First-principles data

When Se-for-N substitution at the Pt/GaN interface, Pt(001) on GaN(0001) (areal density 1.42 × 10¹⁴ cm⁻²) is calculated with DFT (r2SCAN) (remark: a lone dopant may differ; an idealized interface; this method failed its lab check on Si and Ge), the change in n-type Schottky barrier height (doped − undoped) is -0.22 eV.